Task: estimate the DFT-r2SCAN result for Hf2Fe3Si4 [Cmce, #64].
Answer: magnetisation 0.38 T and spin polarisation at Fermi level -14 %